First-principles data

1. Mn7PdN2 in P4/mmm, S substituting for N, 1 in 8: HSE (remark: doubtful) net spin moment of the cell 107.7 μB
2. Na2ScCrO4 in P2/m, Sn substituting for Cr, 1 in 4: EV93 net spin moment of the cell 7.997 μB, largest spin moment on one atom 2.824 μB
3. Al$_{3}$As$_{3}$GaP in #38, $\mathrm{Ga_{P}}$[0], periodic cell with 64 atoms: GGA-PBEsol (remark: doubtful: the moment doesn't fit the electron count, so bands are partly filled on this k-mesh) net spin moment of the cell 1.592 μB, largest spin moment on one atom 0.205 μB
4. BaSi$_{2}$ in #212, $\mathrm{Be_{Si}}$, 12.5% Be doping: MS0 net spin moment of the cell 0.001 μB, largest spin moment on one atom 0.000 μB
5. Ba$_{3}$O$_{8}$V$_{2}$ in #166, $\mathrm{Zr_{Ba}}$ (6-fold site), 8.33% Zr doping: vdW-DF2 net spin moment of the cell 2 μB
6. C$_{2}$Mg in #136, $\mathrm{Se_{C}}$, 1 in every 32 substituted: LDA net spin moment of the cell 2 μB, largest spin moment on one atom 0.543 μB
7. monoclinic O$_{2}$Zr, $\mathrm{W_{Zr}}$, 1 in every 8 substituted: SCAN net spin moment of the cell 2 μB
8. BiBr$_{6}$HgRb in #149, $\mathrm{F_{i}}$[0], periodic cell with 27 atoms: GGA-PBEsol net spin moment of the cell 1 μB, largest spin moment on one atom 0.280 μB
9. HfS$_{2}$Se$_{2}$Ta, vanadium-for-Hf substitution in a sheet, 1 in every 6 substituted: r²SCAN+rVV10 net spin moment of the cell 1.07 μB, largest spin moment on one atom 2.056 μB
10. MoS$_{2}$Se$_{2}$V in #187, $\mathrm{Sb_{Mo}}$, 1 in every 4 substituted: rVV10 (remark: doubtful) net spin moment of the cell 3.514 μB
11. FeB2O4 in C2/c, Cu substituting for Fe, 1 in 4: AK13 (remark: not the ground state) net spin moment of the cell 13 μB, largest spin moment on one atom 3.798 μB
12. stannite Cu2ZnGeS4 in I-42m, Rh substituting for Cu, 1 in 8: LDA (remark: doubtful: the moment doesn't fit the electron count, so bands are partly filled on this k-mesh) net spin moment of the cell 0.668 μB, largest spin moment on one atom 0.364 μB